the gas-phase reaction SnH3Me → SnH3 + Me
functional: a collision-limit estimate on ωB97M(2)//PBE0-D3(BJ)
remark: not checked against measurements
log10 of the upper limit to the high-pressure-limit rate constant (s⁻¹) at 200 °C: -14.4
log10 of the upper limit to the high-pressure-limit rate constant (s⁻¹) at 300 °C: -8.8
log10 of the upper limit to the high-pressure-limit rate constant (s⁻¹) at 400 °C: -4.9